{"compound": "Hf3IrPdIn3", "space_group": "P-6", "system": "+2% biaxial strain in the (11-20) plane", "method": "DFT-PBEsol", "remark": "doubtful", "total energy per atom referenced to zero strain [meV atom⁻¹]": 9.293}
{"compound": "tetradymite-type Bi2Te2Se", "space_group": "R-3m", "system": "+3% uniaxial strain along [11-20]", "method": "PET-MAD-S 1.6+D3(BJ) (machine-learned potential)", "total energy per atom referenced to zero strain [meV atom⁻¹]": 3.820, "longitudinal stress in uniaxial tension (+) or compression (−) [GPa]": 1.214}